DFT results

orthorhombic TlCu₂Bi in Pmmn was studied in r²SCAN, where its density equals 10.91 g/cm³, its mean distance to the nearest neighbour equals 2.657 Å, its lattice constant a equals 4.374 Å, its lattice constant b equals 5.145 Å, its lattice constant c equals 7.312 Å and its mean distance from the Tl site to its 6 nearest neighbours equals 2.804 Å.

HfZrGa in P4/nmm was studied in r²SCAN, where its density equals 9.202 g/cm³, its mean distance to the nearest neighbour equals 2.837 Å, its lattice constant a equals 4.026 Å, its lattice constant c equals 7.559 Å and its mean distance from the Ga site to its 9 nearest neighbours equals 2.893 Å.

Within r²SCAN, tetragonal Y₂ZrZn in P4mm is found to have a density of 5.436 g/cm³, a mean distance to the nearest neighbour of 3.050 Å, a lattice constant a of 3.466 Å, a lattice constant c of 8.505 Å and a mean distance from the Y site to its first shell of neighbours of 3.473 Å.

orthorhombic ordered Sn₀.₁₂₅Si₀.₈₇₅ in Pmm2 was studied in PBEsol, where its density equals 3.038 g/cm³, its mean distance to the nearest neighbour equals 2.377 Å, its lattice constant a equals 3.933 Å, its lattice constant b equals 7.879 Å, its lattice constant c equals 5.561 Å and its mean distance from the Sn site to its 4 nearest neighbours equals 2.550 Å.

Within r²SCAN, monoclinic In₃GaAl₂P₄As₂ in Cm is found to have a density of 4.325 g/cm³, a mean distance to the nearest neighbour of 2.431 Å, a lattice constant a of 21.02 Å, a lattice constant b of 4.068 Å, a lattice constant c of 7.054 Å and a β of the conventional cell of 109.2 °.

Within r²SCAN, orthorhombic HfTaNiSi₃ in Amm2 is found to have a density of 9.144 g/cm³, a mean distance to the nearest neighbour of 2.515 Å, a lattice constant a of 3.625 Å, a lattice constant b of 3.720 Å, a lattice constant c of 13.53 Å and a mean distance from the Ta site to its 10 nearest neighbours of 2.650 Å.

Within r²SCAN, monoclinic ordered Cs₀.₂₅Rb₀.₇₅Te in Pm is found to have a density of 4.461 g/cm³, a mean distance to the nearest neighbour of 3.259 Å, a lattice constant a of 6.000 Å, a lattice constant b of 4.936 Å, a lattice constant c of 11.31 Å and a β of the conventional cell of 90.72 °.

tetragonal ordered Fe₃Sn₀.₅Ge₀.₅ in P4/mmm was studied in r²SCAN, where its density equals 8.302 g/cm³, its mean distance to the nearest neighbour equals 2.604 Å, its lattice constant a equals 3.770 Å, its lattice constant c equals 7.410 Å and its mean distance from the Sn site to its 12 nearest neighbours equals 2.691 Å.

hexagonal FrLuTe₂ in P6₃/mmc was studied in r²SCAN, where its density equals 6.920 g/cm³, its mean distance to the nearest neighbour equals 3.265 Å, its lattice constant a equals 4.472 Å, its lattice constant c equals 18.10 Å and its mean distance from the Te site to its 3 nearest neighbours equals 3.065 Å.

tetragonal AuPO₄ in I4̄ was studied in HSE06, where its density equals 6.379 g/cm³, its mean distance to the nearest neighbour equals 1.612 Å, its lattice constant a equals 5.919 Å, its lattice constant c equals 4.338 Å and its mean distance from the P site to its 4 nearest neighbours equals 1.539 Å.

Within r²SCAN, tetragonal Mg₂CdN₂ in I4/mmm is found to have a density of 4.872 g/cm³, a mean distance to the nearest neighbour of 2.102 Å, a lattice constant a of 3.135 Å and a lattice constant c of 13.12 Å.

tetragonal La₃MgN in P4/mmm was studied in r²SCAN, where its density equals 5.588 g/cm³, its mean distance to the nearest neighbour equals 2.665 Å, its lattice constant a equals 3.888 Å, its lattice constant c equals 8.943 Å and its mean distance from the Mg site to its 8 nearest neighbours equals 3.459 Å.

Within r²SCAN, CuSc3P2Te2 in P-4m2 is found to have a density of 4.086 g/cm³, a mean distance to the nearest neighbour of 2.582 Å, a lattice constant a of 4.697 Å, a lattice constant c of 9.497 Å and a mean distance from the Sc site to its 4 nearest neighbours of 2.631 Å.

Within r²SCAN, trigonal CsHgInBr₆ in P312 is found to have a density of 4.258 g/cm³, a mean distance to the nearest neighbour of 2.819 Å, a lattice constant a of 7.118 Å, a lattice constant c of 8.245 Å and a mean distance from the Br site to its 2 nearest neighbours of 2.763 Å.

Within r²SCAN, Pt2Ag3 in Immm is found to have a density of 14.52 g/cm³, a mean distance to the nearest neighbour of 2.784 Å, a lattice constant a of 2.798 Å, a lattice constant b of 4.152 Å, a lattice constant c of 14.05 Å and a mean distance from the Pt site to its 12 nearest neighbours of 2.846 Å.

Within HSE06, K2AuI in Fm-3m is found to have a density of 4.537 g/cm³, a mean distance to the nearest neighbour of 3.629 Å, a lattice constant a of 8.381 Å and a mean distance from the K site to its 8 nearest neighbours of 3.629 Å.

Hg3Se2Te in P3m1 was studied in r²SCAN, where its density equals 7.785 g/cm³, its mean distance to the nearest neighbour equals 2.705 Å, its lattice constant a equals 4.463 Å, its lattice constant c equals 21.94 Å and its mean distance from the Hg site to its 4 nearest neighbours equals 2.738 Å.

Within r²SCAN, cubic Co₄N in Pm3̄m (biaxially strained by +2.4% in the (001) plane) is found to have a density of 7.894 g/cm³, a mean distance to the nearest neighbour of 2.015 Å, a shortest distance from Co to its first shell of neighbours of 1.826 Å, a longest distance from Co to its first shell of neighbours of 2.682 Å and a strain normal to the (001) plane of -1.422 %.

HfTi5C6 in P-3m1 was studied in r²SCAN, where its density equals 6.433 g/cm³, its mean distance to the nearest neighbour equals 2.186 Å, its lattice constant a equals 3.103 Å, its lattice constant c equals 15.16 Å and its mean distance from the Hf site to its 6 nearest neighbours equals 2.259 Å.

LaNi4Sn in Cmmm was studied in PBEsol, where its density equals 8.787 g/cm³, its mean distance to the nearest neighbour equals 2.539 Å, its lattice constant a equals 5.144 Å, its lattice constant b equals 8.829 Å, its lattice constant c equals 4.097 Å and its mean distance from the La site to its 18 nearest neighbours equals 3.172 Å.

hexagonal Y₃PtAl₃Si₂ in P6̄2m was studied in r²SCAN, where its density equals 5.715 g/cm³, its mean distance to the nearest neighbour equals 2.746 Å, its lattice constant a equals 6.887 Å, its lattice constant c equals 4.236 Å and its mean distance from the Pt site to its 9 nearest neighbours equals 2.739 Å.

NaSrP in P4/nmm was studied in r²SCAN, where its density equals 2.389 g/cm³, its mean distance to the nearest neighbour equals 2.810 Å, its lattice constant a equals 5.896 Å, its lattice constant c equals 5.661 Å and its mean distance from the Sr site to its 4 nearest neighbours equals 3.047 Å.

triclinic Ca₄ZnHg₃As₄ in P1 was studied in r²SCAN, where its density equals 6.246 g/cm³, its mean distance to the nearest neighbour equals 2.741 Å, its lattice constant a equals 5.576 Å, its lattice constant b equals 8.069 Å, its lattice constant c equals 8.119 Å and its mean distance from Zn to its 4 nearest neighbours equals 2.598 Å.

TiMoC in R-3m was studied in r²SCAN, where its density equals 6.804 g/cm³, its mean distance to the nearest neighbour equals 2.104 Å, its lattice constant a equals 3.037 Å, its lattice constant c equals 28.56 Å and its mean distance from the Mo site to its 3 nearest neighbours equals 2.114 Å.